DFT results

crystal & space group & system & method & result \\
\hline
Ta₂NbTe₆ & Cm & -0.75% equibiaxial strain in (100) & PBE+D3(BJ) & maximum distance from Nb to its first-shell neighbors 2.892 Å; lattice strain perpendicular to the (100) planes 0.746 % \\
NbWMo₂ & Cmm2 & - & DFT-PBE & maximum distance from Nb to its first-shell neighbors 3.251 Å \\
Nb3W2Mo2 & Fmm2 & - & DFT (r2SCAN) & maximum distance from Nb to its first-shell neighbors 3.330 Å \\
Ta₇NbC₈ & C2/m & -1% equibiaxial strain in (001) & DFT-PBE & maximum distance from Nb to its first-shell neighbors 2.250 Å; lattice strain perpendicular to the (001) planes 0.689 % \\
NbVNi6 & C2/m & -2% uniaxial strain along [001] & DFT-PBEsol & maximum distance from Nb to its first-shell neighbors 2.566 Å; mean transverse normal strain 0.799 % \\
HfTa₃NbC₅ & Imm2 & - & DFT-PBE & maximum distance from Nb to its first-shell neighbors 2.255 Å \\
TaNbN₂ & Imm2 & - & DFT-PBEsol & maximum distance from Nb to its first-shell neighbors 2.219 Å \\
Zr4TaNbMo2N8 & Fmm2 & +2% biaxial strain in the (001) plane & DFT-PBEsol & maximum distance from Nb to its first-shell neighbors 2.229 Å; lattice strain perpendicular to the (001) planes -1.338 % \\